Computed values

We ran HSE06 on Ti2Fe3As2 (titanium iron arsenide) (R3m) and found that its theoretical minimum direct band gap is 1.83 eV and its theoretical Eg (with SOC) is 1.73 eV.
When the Dy-Ni-Ga compound DyNiGa (Pnma) is calculated with r2SCAN, the ħω_p (intraband, unscreened) is 3.52 eV, the minimum unscreened plasma energy over polarizations is 2.88 eV, the energy of the lowest plasmon mode is 14.36 eV, the −Re(ε)/Im(ε) at a wavelength of 633 nm is 0.10, the solar absorptivity of the opaque material is 40 % and the daylight transmission at 10 nm thickness is 28 %.